First-principles data

Q: What does revPBE give for GaPd2Sb(100) (Pmn2_1) (3.7 Å film) (remark: doubtful: it includes the strain energy of another functional's geometry)?
A: The surface energy is 0.83 J/m^2.

Task: estimate the PBE+D3(BJ) result for a sheet of Sn2GeSe6 (C2/m) (2 layers).
Answer: EA 5.49 eV

Q: What does PBEsol give for Hf3C2N (Immm)?
A: The E_f is -1.41 eV atom⁻¹.

Q: What does PBEsol give for a Pd_Ni center (site 3 of 3) in Ni3PtSi4 (Pm) (16.7% Pd)?
A: The N(E) within ~0.4 eV of EF is 0.311 states/eV per atom.

Task: estimate the PBEsol result for the (11-20) surface of In2GaSb3 (P3m1) (6.8 Å film) (remark: doubtful: the gap is so narrow that the bands may be crossed or inverted).
Answer: calculated band gap Eg 0.08 eV

Q: What does r2SCAN give for a Cd_Zn⁰ center in ZnCdMg2O4 (P4/mmm) (32-atom cell)?
A: The average displacement of first-nearest-neighbor atoms away from the defect site is 0.108 angstrom and the displacement d_max of the most displaced host atom is 0.120 angstrom.

Q: What does r2SCAN give for MnLi2Na4BrCl7 (P4_2/mmc) (middle pair)?
A: The net magnetic moment of the simulation cell (spin only) is 10 μ_B and the maximum atom-resolved spin moment is 4.467 μ_B.

Task: estimate the SevenNet-l3i5 (machine-learned potential) result for a F_i⁰ center in LuY3O6 (R3) (30-atom cell, from the pure elements).
Answer: formation energy E_f -1.34 eV

Task: estimate the PBEsol result for WTa2Si6(001) (C222) (13.1 Å film).
Answer: surface energy 2.48 J/m^2

Q: What does PBEsol give for hexagonal close-packed Rh(11-20) (6.8 Å film)?
A: The N(E) within ~0.2 eV of EF is 2.004 states/eV per atom.

Task: estimate the PBE result for Ba4F4ICl3 (I4mm).
Answer: volume per atom 25.1 Å3/atom

Task: estimate the PBEsol result for a neutral Pd interstitial in ZrTiPd2Si4 (Pm) (32-atom cell, from the pure elements) (remark: doubtful: the cell, or its vacuum, may be too small for this result).
Answer: formation energy E_f -0.50 eV